Computed values

When Pu₂CaTl₃Te₆ (space group C2/m, no. 12) is calculated with r2SCAN+rVV10, the n(Te 5s) per atom summed over filled states is 1.7, the barycentre of the filled part of the Te 5s band referenced to the Fermi energy is -10.46 eV, the n(Te 5p) per atom summed over filled states is 4.5 and the barycentre of the filled part of the Te 5p band referenced to the Fermi energy is -1.93 eV.
When Zn₂AgRhBa₄ (space group P-6m2, no. 187) is calculated with r2SCAN+rVV10, the n(Ba 5p) per atom summed over filled states is 6.0, the barycentre of the filled part of the Ba 5p band referenced to the Fermi energy is -14.35 eV, the n(Rh 4d) per atom summed over filled states is 9.0, the barycentre of the filled part of the Rh 4d band referenced to the Fermi energy is -1.88 eV, the n(Ag 4d) per atom summed over filled states is 9.9 and the barycentre of the filled part of the Ag 4d band referenced to the Fermi energy is -5.33 eV.
When CrKRbO₄ (space group P2₁/m, no. 11) is calculated with r2SCAN meta-GGA, the n(Rb 4p) per atom summed over filled states is 6.0, the occupied Rb 4p band center relative to the valence band maximum is -8.43 eV, the n(K 3p) per atom summed over filled states is 6.0, the occupied K 3p band center relative to the valence band maximum is -11.15 eV, the n(Cr 3d) per atom summed over filled states is 3.9 and the occupied Cr 3d band center relative to the valence band maximum is -3.22 eV.
We ran r2SCAN meta-GGA on Ni₁₃La₃B₂ (space group P6/mmm, no. 191) and found that its n(La 5d) per atom summed over filled states is 2.5, its barycentre of the filled part of the La 5d band referenced to the Fermi energy is -3.05 eV, its n(La 4f) per atom summed over filled states is 0.3, its barycentre of the filled part of the La 4f band referenced to the Fermi energy is -2.02 eV, its n(Ni 3d) per atom summed over filled states is 8.8 and its barycentre of the filled part of the Ni 3d band referenced to the Fermi energy is -2.02 eV.
We ran r2SCAN meta-GGA on Hf2Ti2N3 (space group C2/m) and found that its n(Hf 5d) per atom summed over filled states is 2.5, its barycentre of the filled part of the Hf 5d band referenced to the Fermi energy is -3.83 eV, its n(Ti 3d) per atom summed over filled states is 2.7, its barycentre of the filled part of the Ti 3d band referenced to the Fermi energy is -2.78 eV, its n(N 2p) per atom summed over filled states is 4.1 and its barycentre of the filled part of the N 2p band referenced to the Fermi energy is -5.65 eV.
We ran r2SCAN+rVV10 on TiIn₃Y₃Te₈ (space group R-3m, no. 166) and found that its n(Te 5s) per atom summed over filled states is 1.7, its barycentre of the filled part of the Te 5s band referenced to the Fermi energy is -11.33 eV, its n(Te 5p) per atom summed over filled states is 4.5 and its barycentre of the filled part of the Te 5p band referenced to the Fermi energy is -2.88 eV.
When ZrPuCa₂N₄ (space group P2/m, no. 10) is calculated with r2SCAN meta-GGA, the n(N 2p) per atom summed over filled states is 4.3 and the occupied N 2p band center relative to the valence band maximum is -2.58 eV.
When Co₃ScB₂ (space group P6/mmm, no. 191) is calculated with r2SCAN meta-GGA, the n(Sc 3d) per atom summed over filled states is 1.9, the barycentre of the filled part of the Sc 3d band referenced to the Fermi energy is -2.32 eV, the n(Co 3d) per atom summed over filled states is 7.8, the barycentre of the filled part of the Co 3d band referenced to the Fermi energy is -2.28 eV, the n(B 2p) per atom summed over filled states is 2.7 and the barycentre of the filled part of the B 2p band referenced to the Fermi energy is -4.22 eV.
When InFeBa₂O₅ (space group Cmc2₁, no. 36) is calculated with r2SCAN+U, the n(Ba 5p) per atom summed over filled states is 5.9, the occupied Ba 5p band center relative to the valence band maximum is -10.41 eV, the n(Fe 3d) per atom summed over filled states is 5.8, the occupied Fe 3d band center relative to the valence band maximum is -4.96 eV, the n(In 5s) per atom summed over filled states is 0.7 and the occupied In 5s band center relative to the valence band maximum is -4.38 eV.
We ran r2SCAN meta-GGA on AlGa₂ZnSr (space group I-4m2, no. 119) and found that its n(Zn 3d) per atom summed over filled states is 10, its barycentre of the filled part of the Zn 3d band referenced to the Fermi energy is -7.56 eV, its n(Ga 4s) per atom summed over filled states is 1.2, its barycentre of the filled part of the Ga 4s band referenced to the Fermi energy is -6.77 eV, its n(Ga 4p) per atom summed over filled states is 2.8 and its barycentre of the filled part of the Ga 4p band referenced to the Fermi energy is -2.69 eV.
We ran r2SCAN meta-GGA on PdRh₂Zr₃ (space group Cmmm, no. 65) and found that its n(Zr 4d) per atom summed over filled states is 2.9, its barycentre of the filled part of the Zr 4d band referenced to the Fermi energy is -2.81 eV, its n(Rh 4d) per atom summed over filled states is 8.3, its barycentre of the filled part of the Rh 4d band referenced to the Fermi energy is -3.21 eV, its n(Pd 4d) per atom summed over filled states is 9.2 and its barycentre of the filled part of the Pd 4d band referenced to the Fermi energy is -3.91 eV.
When SnGa₃Ba (space group I4mm, no. 107) is calculated with r2SCAN meta-GGA, the n(Ba 5p) per atom summed over filled states is 5.9, the barycentre of the filled part of the Ba 5p band referenced to the Fermi energy is -14.24 eV, the n(Ga 4s) per atom summed over filled states is 1.2, the barycentre of the filled part of the Ga 4s band referenced to the Fermi energy is -6.33 eV, the n(Ga 4p) per atom summed over filled states is 2.2 and the barycentre of the filled part of the Ga 4p band referenced to the Fermi energy is -3.49 eV.
We ran r2SCAN meta-GGA on Pt₇Zr (space group I4/mmm, no. 139) and found that its n(Zr 4d) per atom summed over filled states is 2.9, its barycentre of the filled part of the Zr 4d band referenced to the Fermi energy is -3.88 eV, its n(Pt 5d) per atom summed over filled states is 8.9 and its barycentre of the filled part of the Pt 5d band referenced to the Fermi energy is -3.45 eV.
We ran r2SCAN meta-GGA on Pd₄TiZrHfAs₄ (space group Pm, no. 6) and found that its n(Pd 4d) per atom summed over filled states is 9.2, its barycentre of the filled part of the Pd 4d band referenced to the Fermi energy is -3.74 eV, its n(As 4s) per atom summed over filled states is 1.6, its barycentre of the filled part of the As 4s band referenced to the Fermi energy is -12.08 eV, its n(As 4p) per atom summed over filled states is 3.7 and its barycentre of the filled part of the As 4p band referenced to the Fermi energy is -4.15 eV.
We ran r2SCAN+rVV10 on InCdPbCl₅ (space group C2/c, no. 15) and found that its n(Pb 6s) per atom summed over filled states is 2.0, its occupied Pb 6s band center relative to the valence band maximum is -6.27 eV, its n(Pb 6p) per atom summed over filled states is 1.2, its n(Cd 4d) per atom summed over filled states is 10, its occupied Cd 4d band center relative to the valence band maximum is -7.65 eV and its n(In 5s) per atom summed over filled states is 2.0.
When K3Ba2NpO6 (space group C2/m) is calculated with r2SCAN+U, the n(K 3p) per atom summed over filled states is 6.0, the occupied K 3p band center relative to the valence band maximum is -14.05 eV, the n(Ba 5p) per atom summed over filled states is 5.9, the occupied Ba 5p band center relative to the valence band maximum is -12.04 eV, the n(Np 6d) per atom summed over filled states is 1.6 and the occupied Np 6d band center relative to the valence band maximum is -3.41 eV.
We ran r2SCAN meta-GGA on AlNi₄Mg₃Y₁₆ (space group R3m, no. 160) and found that its n(Y 4d) per atom summed over filled states is 2.1, its barycentre of the filled part of the Y 4d band referenced to the Fermi energy is -1.28 eV, its n(Ni 3d) per atom summed over filled states is 8.9, its barycentre of the filled part of the Ni 3d band referenced to the Fermi energy is -2.05 eV, its n(Al 3p) per atom summed over filled states is 2.9 and its barycentre of the filled part of the Al 3p band referenced to the Fermi energy is -1.76 eV.
We ran r2SCAN meta-GGA on Sn₂ZnY₆ (space group P-62m, no. 189) and found that its n(Y 4d) per atom summed over filled states is 2.1, its barycentre of the filled part of the Y 4d band referenced to the Fermi energy is -1.33 eV, its n(Zn 3d) per atom summed over filled states is 9.9, its barycentre of the filled part of the Zn 3d band referenced to the Fermi energy is -6.94 eV, its n(Sn 5s) per atom summed over filled states is 1.4 and its barycentre of the filled part of the Sn 5s band referenced to the Fermi energy is -7.35 eV.
We ran r2SCAN meta-GGA on Cu₄Ni₂Sc (space group I4/mmm, no. 139) and found that its n(Sc 3d) per atom summed over filled states is 2.0, its barycentre of the filled part of the Sc 3d band referenced to the Fermi energy is -2.71 eV, its n(Ni 3d) per atom summed over filled states is 8.9, its barycentre of the filled part of the Ni 3d band referenced to the Fermi energy is -1.71 eV, its n(Cu 3d) per atom summed over filled states is 9.7 and its barycentre of the filled part of the Cu 3d band referenced to the Fermi energy is -3.35 eV.
We ran r2SCAN+rVV10 on La₄As₂N₂Se (space group C2/m, no. 12) and found that its n(As 4p) per atom summed over filled states is 3.7, its barycentre of the filled part of the As 4p band referenced to the Fermi energy is -2.39 eV, its n(N 2p) per atom summed over filled states is 3.8, its barycentre of the filled part of the N 2p band referenced to the Fermi energy is -2.25 eV, its n(Se 4p) per atom summed over filled states is 4.6 and its barycentre of the filled part of the Se 4p band referenced to the Fermi energy is -3.35 eV.
We ran r2SCAN meta-GGA on Ba5Sb2O10 (space group Cmc21) and found that its n(Ba 5p) per atom summed over filled states is 5.9, its occupied Ba 5p band center relative to the valence band maximum is -11.15 eV, its n(Sb 5s) per atom summed over filled states is 0.7, its occupied Sb 5s band center relative to the valence band maximum is -7.71 eV, its n(Sb 5p) per atom summed over filled states is 1.1 and its occupied Sb 5p band center relative to the valence band maximum is -4.44 eV.
When IrRh₂La₆Te₃ (space group C2/m, no. 12) is calculated with r2SCAN+rVV10, the n(La 5d) per atom summed over filled states is 2.0, the barycentre of the filled part of the La 5d band referenced to the Fermi energy is -2.58 eV, the n(La 4f) per atom summed over filled states is 0.2, the barycentre of the filled part of the La 4f band referenced to the Fermi energy is -2.12 eV, the n(Rh 4d) per atom summed over filled states is 8.4 and the barycentre of the filled part of the Rh 4d band referenced to the Fermi energy is -2.32 eV.
When PdCoAs₆ (space group C2/m, no. 12) is calculated with r2SCAN meta-GGA, the n(Co 3d) per atom summed over filled states is 7.9, the barycentre of the filled part of the Co 3d band referenced to the Fermi energy is -2.53 eV, the n(Pd 4d) per atom summed over filled states is 9.0, the barycentre of the filled part of the Pd 4d band referenced to the Fermi energy is -4.63 eV, the n(As 4s) per atom summed over filled states is 1.7 and the barycentre of the filled part of the As 4s band referenced to the Fermi energy is -11.62 eV.
We ran r2SCAN meta-GGA on SnAuTi₂ (space group P4/mmm, no. 123) and found that its n(Ti 3d) per atom summed over filled states is 2.9, its barycentre of the filled part of the Ti 3d band referenced to the Fermi energy is -1.88 eV, its n(Au 5d) per atom summed over filled states is 9.5, its barycentre of the filled part of the Au 5d band referenced to the Fermi energy is -5.45 eV, its n(Sn 5s) per atom summed over filled states is 1.4 and its barycentre of the filled part of the Sn 5s band referenced to the Fermi energy is -8.46 eV.